{"compound": "reaction Ru(Cp)* + O* → Ru(cyclo[CCHCHCHCH])* + OH* on Ru(0001)", "method": "harmonic transition-state theory on r²SCAN+rVV10//rev-vdW-DF2", "remark": "the same calculation in rev-vdW-DF2 missed its lab check on barriers; an adsorbate's ring lies on the surface, and has nearly left its metal", "log10 kb (s⁻¹ per site, unit coverages) at 300 °C": 1.6}
{"compound": "reaction SiH4* → SiH3* + H* on Si-terminated tetragonal MoSi2(112) precovered with 3.6 (Cp) per nm²", "system": "1.65 nm² cell", "method": "harmonic transition-state theory on RPBE//rev-vdW-DF2", "remark": "the layer rearranges into a higher form than its reference, and a lower one may exist; the barrier may be too high, as the path starts above the reactants' lowest state; the search may have missed a lower arrangement of the layer", "log10 kb (s⁻¹ per site, unit coverages) at 300 °C": 2.7}
{"compound": "the reaction SiH2I2* → SiH2I* + I* on Si-terminated TaSi2(10-12) precovered with 7.9 CH3 per nm²", "system": "1.53 nm² cell", "method": "harmonic transition-state theory on optB88-vdW//rev-vdW-DF2", "remark": "the same calculation in rev-vdW-DF2 missed its lab check on clean surfaces' barriers; the surface itself rearranges; an adsorbed state may be short-lived; the layer rearranges into a higher form than its reference, and a lower one may exist; the layer has a lower arrangement that the search missed; a lower path, on which other bonds change too, may exist; the barrier may be too low, as DFT didn't follow the whole path", "log10 kb (s⁻¹ per site, unit coverages) at 300 °C": -7.3}
{"compound": "the reaction Al(CH3)2Cl* + RuF5* → Al(CH3)2ClF* + RuF4* on Al/Ru-terminated RuAl(110)", "method": "harmonic transition-state theory on rev-vdW-DF2", "remark": "this method missed its lab check on barriers; an adsorbate has partly split; the path may rise further; only an estimate, as no saddle converged; further bonds break past the saddle", "log10 kb (s⁻¹ per site, unit coverages) at 300 °C": -0.7}
{"compound": "the reaction CH3CH2I* → C2H5* + I* on Mo(110) precovered with 4.5 N(CH3)2 per nm²", "system": "1.12 nm² cell", "method": "harmonic transition-state theory on optB88-vdW//rev-vdW-DF2", "remark": "the same calculation in rev-vdW-DF2 missed its lab check on clean surfaces' barriers; the layer rearranges into a higher form than its reference, and a lower one may exist; the barrier may be too low, as DFT didn't follow the whole path", "log10 kb (s⁻¹ per site, unit coverages) at 300 °C": 0.3}
{"compound": "AlH(CH3)2(ad) → Al(CH3)2(ad) + H(ad) on Al/Ni-terminated NiAl(110) precovered with CH3 at 7.5 × 10¹⁴ cm⁻²", "system": "0.94 nm² cell", "method": "harmonic transition-state theory on RPBE//rev-vdW-DF2", "remark": "the layer rearranges into a higher form than its reference, and a lower one may exist; an adsorbed state may be short-lived; the layer rearranges into a lower form than its reference; the layer has a lower arrangement that the search missed; counts from the reactant's rearranged layer; the top may be too high, as its layer is in a higher form than the reactant's", "log10 kb (s⁻¹ per site, unit coverages) at 300 °C": 7.2}
{"compound": "the reaction MoBr3* → MoBr2* + Br* on Si-terminated Mo3Si(110) precovered with 17.7 Si per nm²", "system": "1.35 nm² cell", "method": "harmonic transition-state theory on rev-vdW-DF2", "remark": "this method missed its lab check on clean surfaces' barriers; the surface itself rearranges; the search may have missed a lower arrangement of the layer", "log10 kb (s⁻¹ per site, unit coverages) at 300 °C": 8.2}
{"compound": "the reaction Pt(CH3)2(cod)* + O* → Pt(CH2)(CH3)(cod)* + OH* on Pt(111)", "system": "cod: 1,5-cyclooctadiene", "method": "harmonic transition-state theory on rev-vdW-DF2", "remark": "this method missed its lab check on barriers; an adsorbate's ring lies on the surface, and has nearly left its metal; a lower path, on which other bonds change too, may exist; a much lower path may exist", "log10 kb (s⁻¹ per site, unit coverages) at 300 °C": -0.5}